| compound | symmetry | theory | barrier to sliding [meV/Å²] | barrier to sliding, at the harder gap if there are two [meV/Å²] |
|---|---|---|---|---|
| GaSCl | P-3m1, #164 | optB86b-vdW | 0.79 | 1.49 |